Crystal & System & Method & Remark & Isotropic ⁶⁷Zn hyperfine coupling [MHz] & Principal ⁶⁷Zn hyperfine value (smallest in size) [MHz] & Principal ⁶⁷Zn hyperfine value (middle in size) [MHz] & Principal ⁶⁷Zn hyperfine value (largest in size) [MHz] \\
\hline
non-crystalline InGaZnO4 formed by cooling at 270 kelvin per picosecond & Zn atom (neighbours O at 1.95, 2.07, 2.09 and 2.11 Å; nearest metal Zn at 2.75 Å; 2.35 Å from the defect) at an O vacancy (charge +1; the missing O was bonded to 2 In, 1 Ga and 1 Zn; nearest metals In at 1.9 Å, Zn at 2.3 Å, In at 2.8 Å, Ga at 3.3 Å and Ga at 3.4 Å) & LAK on r²SCAN geometries & not checked against measurements; a learned potential made the glass; it may ionize in a larger cell; the isotropic part lacks core polarization; this form is never the stable one in HSE06 & 36.6 & 33.4 & 34.7 & 41.7 \\